First-principles data

| compound | space group | system | expt. | functional | remark | result |
|---|---|---|---|---|---|---|
| ReMnO₄ | #2 | - | - | r²SCAN | - | magnetic moment 0.00 μB/atom |
| PtSrBaH₆ | #20 | - | - | r²SCAN | - | magnetic moment 0.00 μB/atom |
| MnTeO₃ | #62 | - | - | r2SCAN+U+rVV10 | - | volume 12.9 Å³/atom |
| Cr₂RbF₇ | #26 | - | - | r2SCAN+U | - | largest atomic moment 2.36 μB; magnetisation 0.00 T; lead of parallel spins over the best other order -11 meV per magnetic atom |
| TiMgGd₂O₆ | #14 | - | - | r²SCAN | - | shear modulus 95 GPa; Young's modulus 240 GPa |
| N₂H₈S₄ | #18 | - | - | r²SCAN | - | electronic permittivity by r2SCAN 3.13 |
| K2MnF5 | P4/mmm | - | K2MnF5 (phase not stated): density 2.985 g/cm³ (298 K) | r2SCAN+U | - | density 2.77 g/cm³; energy above competing phases 15 meV/atom |
| Pb₂TlMn₂As₂ | #107 | - | - | r²SCAN | - | formation energy -0.20 eV/atom |
| FeNaN | #129 | - | - | r²SCAN | - | largest atomic moment 2.79 μB; magnetisation 0.00 T; size of the spin polarisation at Fermi level 0.0 %; lead of parallel spins over the best other order -303.7 meV per magnetic atom |
| CsLi2TaS4 | Ama2 | gap: HSE06 | - | the Bethe-Salpeter equation (on r2SCAN's bands, from HSE06's gap) | - | photon energy of the first bright exciton (counted from HSE06's gap) 2.57 eV |
| MnCoCuF₆ | #102 | - | - | r2SCAN+U | - | volume 11.9 Å³/atom |
| Cs3Ba6Ge2Cl7 | P-31m | - | - | HSE | - | calculated least direct gap 0.72 eV |
| BaN₂H₄ | #141 | - | - | r²SCAN | - | magnetic moment 0.00 μB/atom |
| AcGe | #63 | - | - | r²SCAN | - | largest atomic moment 0.13 μB; magnetisation 0.09 T; size of the spin polarisation at Fermi level 11 %; lead of parallel spins over the best other order 16 meV per magnetic atom |
| EuOHCl | #160 | - | - | r2SCAN+U, with Eu²⁺ and U = 5 eV | - | position of the lowest empty 4f level by r2SCAN+U 13.3 eV; position of the highest filled 4f level by r2SCAN+U 3.0 eV |
| NiF₂ | #166 | - | - | r2SCAN+rVV10 | the magnetic order is undecided | magnetic moment 0.00 μB/atom |